compound & space group & system & functional & result \\
\hline
Pd2Si & P63/mmc & at 10 GPa & DFT (PBEsol) & electronic density of states near the Fermi level (within about 0.2 eV) 0.415 states/eV per atom \\
ZnScPdNi & F-43m & - & HSE06 hybrid DFT & electronic density of states near the Fermi level (within about 0.2 eV) 0.476 states/eV per atom; average Fermi velocity 6.992 10⁵ m/s \\
PdCo3 & P-6m2 & - & DFT (PBEsol) & formation energy 0.09 eV per atom \\
Pb8AgCuAu2Ni4 & C2/m & at 2 GPa & vdW-DF2 & electronic density of states near the Fermi level (within about 0.4 eV) 0.554 states/eV per atom \\
SiGe3N4O2 & P1 & - & B1WC & calculated E_gap 4.86 eV \\
M'-TaYO4 & P2/c & +2.4% shear strain between [010] and [001] & optB88-vdW & hole effective mass (harmonic mean over directions) 1.994 m0 \\
Al5Ag4Ni & P3m1 & -3% biaxial strain in the (0001) plane, other dimensions held & v2-sregTM & electronic density of states near the Fermi level (within about 0.2 eV) 0.363 states/eV per atom \\
W3Zr2Nb3 & Immm & +2.4% shear strain between [100] and [001] & r2SCAN meta-GGA & electronic density of states near the Fermi level (within about 0.2 eV) 0.997 states/eV per atom; strain energy Es 1.651 meV/atom; shear stress component 1.261 GPa \\